Calculated properties

We ran PBEsol on r2SCAN geometries on Re on Ta's site in amorphous Ta40W35Si25 (mean over sites) (remark: not checked against measurements; a learned potential made the glass; only 2 sites gave a value) and found that its substitution energy relative to bulk Re and bulk Ta is 0.37 eV.
We ran PBEsol on r2SCAN geometries on Zn on Ti's site in amorphous Ti42Si8N50 (mean over sites) (remark: not checked against measurements; a learned potential made the glass) and found that its substitution energy relative to bulk Zn and bulk Ti is 2.86 eV.
When B at an Ta site in a-Ta75Si25 (mean over sites) is calculated with PBEsol on r2SCAN geometries (remark: not checked against measurements; a learned potential made the glass), the substitution energy relative to bulk B and bulk Ta is 0.90 eV.
We ran rev-vdW-DF2 on In in place of one Al atom 2.9 Å below the Al-terminated NiAl(100) surface (remark: this method missed its lab check on pure metals; the clean slab may be magnetic) and found that its ΔE_sub (In from InH3(g) − 3/2 H2(g), Al to Al(s)) is -0.68 eV.